First-principles data

| crystal | case | theory | remark | binding energy of the W 4f7/2 photoemission line (zero at the Fermi level, calibrated using one measured line) [eV] | W 4f7/2 relative binding energy (substrate line set to zero) [eV] |
|---|---|---|---|---|---|
| bare W(110) slab | surface W atom (bonded to 10 W, and to N of the adsorbate; level with the adsorbate-free surface's top heavy atom) beside reacted N2O (split into N2 (on W) and O (on W)), adsorbate coverage of 0.88 per nm² | RPBE ΔSCF on r2SCAN+rVV10 geometries | its lab check passed, but had no case like this; other products may be lower | 31.44 | 0.05 |